{"formula": "Y₄Si₂O₇S₃", "sg": "I4₁/amd", "case": "samarium at the yttrium position (Sm_Y), site 16h at 0 0.01 0.34, in the growth that favours it most", "xc": "r2SCAN with HSE06 band edges", "defect formation energy ΔHD,q (q = 0, EF = EV) [eV]": 0.03}
{"formula": "monoclinic Ga₂O₃", "case": "oxygen interstitial (Oᵢ)", "xc": "HSE", "remark": "further charges may be stable", "photoluminescence linewidth at room temperature for recombination of a conduction-band electron with the defect in charge state +1 [eV]": 0.91}
{"formula": "(112̄0) Sc₆IrSb₂ surface", "sg": "P6̄2m", "case": "terminated by Sc over 2 Sc", "xc": "r²SCAN", "workfunction [eV]": 3.12}
{"formula": "Rb₂NiF₆", "sg": "Fm3̄m", "case": "diffusion of interstitial rubidium, ion charge: 1, path: the easiest", "xc": "r2SCAN+U on a learned potential's paths", "migration barrier [eV]": 1.84}
{"formula": "CaFeO3", "sg": "P21/c", "case": "(10-1) surface, ending in 2 O over O", "xc": "r²SCAN", "isotropic surface stress f (tensile positive) [N/m]": 1.8}
{"formula": "(110) A15 Zr₃Sn surface", "sg": "Pm3̄n", "case": "terminated by a half layer of Sn over Zr", "xc": "r²SCAN", "workfunction [eV]": 4.11}
{"formula": "1T-HfS₂", "sg": "P3̄m1", "case": "vanadium at the hafnium position", "xc": "r2SCAN+rVV10 with HSE06 band edges", "photoluminescence linewidth at room temperature for recombination of a conduction-band electron with the defect in charge state 0 [eV]": 0.36}
{"formula": "Y₃O₄Br", "sg": "Cmcm", "case": "oxygen interstitial (Oᵢ)", "xc": "r2SCAN with HSE06 band edges", "remark": "further charges may be stable", "ε(0/2−) − Ev [eV]": 2.84, "Ec − ε(0/2−) [eV]": 2.94}
{"formula": "BaCuSeF", "sg": "P4/nmm", "case": "bromine at the selenium position (Br_Se)", "xc": "r2SCAN with HSE06 band edges", "ε(+/−) − Ev [eV]": 2.01, "Ec − ε(+/−) [eV]": 0.54}
{"formula": "Cr₂N", "sg": "P3̄1m", "case": "dilute Pd solute", "xc": "r²SCAN", "remark": "it replaces Cr; with a chemical potential of 0.0 eV for the replaced atom", "solution enthalpy referenced to the pure solute element [eV]": 1.45}
{"formula": "K3Dy2YTe6", "sg": "C2/m", "case": "neutral Te vacancy, site 4i at 0.24 0 0.71, Te-rich", "xc": "r2SCAN+rVV10", "unrelaxed defect formation energy [eV]": 4.56, "change in total magnetization ΔM (4f moments not counted) [Bohr magnetons]": 0.0}
{"formula": "B2AsP", "sg": "I-42d", "case": "(101) surface, ending in As over B and, on the other side, ending in B over As", "xc": "r²SCAN", "average surface energy [J m⁻²]": 2.27, "mean tensile surface stress averaged over in-plane directions [N/m]": 3.4}
{"formula": "Ce3B2N4", "sg": "Immm", "xc": "r²SCAN", "shortest B–N bond length [Å]": 1.48, "shortest Ce–N bond length [Å]": 2.43}
{"formula": "ordered Mg₀.₈Hg₀.₂S", "sg": "R3m", "case": "magnesium vacancy (V_Mg), site 3a at 0 0 0", "xc": "r2SCAN with HSE06 band edges", "ε(−/2−) − Ev [eV]": 1.17, "Ec − ε(−/2−) [eV]": 1.11}
{"formula": "(101̄0) Laves phase U₂Fe₃Ge surface", "sg": "P6₃/mmc", "case": "terminated by 2 Fe over U₂Fe", "xc": "r²SCAN", "workfunction [eV]": 3.72}
{"formula": "CuNiSbS3", "sg": "P212121", "case": "Mg on Cu's site, in the growth that favours it most", "xc": "r2SCAN with HSE06 band edges", "defect formation energy at mid-gap [eV]": 0.73}
{"formula": "titanite-type CaGe2O5", "sg": "C2/c", "case": "Ge vacancy, site 4e at 0 0.69 0.25, in the growth that favours it most", "xc": "r2SCAN with HSE06 band edges", "remark": "further charges may be stable", "defect formation energy at mid-gap [eV]": 5.67}
{"formula": "(001) MnPd₅S surface", "sg": "P4/mmm", "case": "terminated by a half layer of S over 2 Pd", "xc": "r²SCAN", "Mn magnetic moment (topmost sites, within atomic spheres) [Bohr magnetons]": 4.24}
{"formula": "(001) AgIn₃P₂Se₂ surface", "sg": "P4̄m2", "case": "terminated by a half layer of Ag over Se", "xc": "r2SCAN+rVV10", "isotropic surface stress f (tensile positive) [N/m]": 0.1}
{"formula": "BaZrO3", "sg": "R-3c", "case": "Zr vacancy", "xc": "r2SCAN with HSE06 band edges", "ε(+/0) − Ev [eV]": 1.33, "Ec − ε(+/0) [eV]": 3.37, "ε(0/4−) − Ev [eV]": 1.40, "Ec − ε(0/4−) [eV]": 3.30}
{"formula": "(101̄0) HoCuIn surface", "sg": "P6̄2m", "case": "terminated by a half layer of HoCuIn over In", "xc": "r²SCAN", "isotropic surface stress f (tensile positive) [N/m]": 0.8}
{"formula": "(011̄5) Sr₃Nb₂O₈ surface", "sg": "R3̄m", "case": "terminated by O over 2 O", "xc": "r²SCAN", "displacement of surface oxygen atoms away from the middle of the slab [Å]": 0.11}
{"formula": "CaBi6V4O20", "sg": "P-1", "case": "O vacancy, site 2i at 0.06 0.81 0.42", "xc": "r2SCAN with HSE06 band edges", "remark": "further charges may be stable", "zero-phonon line (ZPL) for hole capture at q = +1 [eV]": 3.08, "relaxation energy for hole capture in charge state +1 [eV]": 0.72, "⟨ħω⟩ (h⁺ capture, initial q = +1) [meV]": 75, "Huang–Rhys factor S (lower bound, hole capture, q = +1)": 9.6, "classical energy barrier for hole capture by multiphonon emission at charge +1 [eV]": 1.92, "Eem (radiative h⁺ capture, initial charge +1) [eV]": 2.36}
{"formula": "Sr₂ZnP₂", "sg": "Cmc2₁", "case": "lanthanum at the strontium position (La_Sr), site 4a at 0 0.03 0, in the growth that favours it most", "xc": "r2SCAN+rVV10 with HSE06 band edges", "defect formation energy ΔHD,q (q = +1, EF = EV) [eV]": -0.55, "defect formation energy ΔHD,q (q = 0, EF = EV) [eV]": 0.98}